Computed values

Task: estimate the HSE result for Au_Pb in PbZrO3 (space group Pbam) (4h Wyckoff site, 8 O neighbours, mean distance 2.73 Å).
Answer: distance from the Au atom to its nearest neighbour, Zr (charge -3) 2.98 Å and displacement of the Au atom from the lattice site (charge -3) 0.93 Å